Computed values

Zn3SSe2 (I-4m2), under uniaxial strain of -1% in the [001] direction by PBEsol -> lowest optical phonon at the zone centre (negative if imaginary) 60.37 cm⁻¹
MoNi2Al (Fm-3m) by EAM (force field) -> lowest optical phonon at the zone centre (negative if imaginary) 169.1 cm⁻¹
K2As2SnS6 (P-3), cell parameters taken from Tl2As2SnS6 by PBEsol -> lowest optical phonon at the zone centre (negative if imaginary) 49.84 cm⁻¹, mean electronic relative permittivity 6.349, long-wavelength refractive index (mean over directions) 2.520
PdPt3Ni4Si8 (Pm) by PET-OMat-S (machine-learned potential) -> lowest optical phonon at the zone centre (negative if imaginary) 66.39 cm⁻¹